Computed values

[r²SCAN] substitutional Ti on the Co site at the coincidence-site interface of Si-terminated CoSi2(111) and β-Si3N4(0001), 1 solute per 0.49 nm², 4:1 surface unit cell match, twist angle 0°, Si3N4 strain -1.2% and -1.2% (remark: not checked against measurements; an idealized interface, with no sites tried inside the Si3N4; depends on the coverage, as the cell is narrow): segregation energy from its most stable form, off the lattice sites beside an empty Co site, in bulk CoSi2 (negative if bound) (most stable site) = -0.56 eV